Calculated properties

| Formula | Space group | Functional | Wavenumber of the lowest-lying optical phonon at the Brillouin zone centre (negative if imaginary) [cm-1] |
|---|---|---|---|
| ScInSe2 | R3m | GGA-PBEsol | 50.29 |
| Cu2CdGeSSe3 | Cm | PET-OMat-S (machine-learned potential) | 45.43 |
| La2Pd6Zn | P-3m1 | GGA-PBEsol | 79.49 |
| SrPdAgAs2 | P4/nmm | GGA-PBEsol | 54.94 |
| LaSnSbO6 | P312 | MACE-MPA-0 (machine-learned potential) | 113.3 |
| Mn2Fe5Co | P3m1 | r²SCAN | 83.64 |
| Sr3Mg2Au3Sn | Amm2 | GGA-PBEsol | 46.73 |
| YPd2Zn4 | P4_2/mnm | GGA-PBEsol | 44.23 |
| Ti5MoCu2 | I4/mmm | GGA-PBEsol | 55.97 |
| Ni2Cu13 | P-1 | MEAM (force field) | 109.6 |
| IrBiO4 | P21/c | MACE-MPA-0 (machine-learned potential) | 41.86 |
| Nb4Ni | Fmmm | GGA-PBEsol | 74.86 |
| BaFeP | P4/nmm | GGA-PBEsol | 67.48 |
| In2Ga3AsSb4 | R3m | GGA-PBEsol | 28.15 |
| YTlGeBr6 | P312 | PET-OMat-S (machine-learned potential) | 22.46 |
| CsLiMgS2 | I-4m2 | GGA-PBEsol | 60.35 |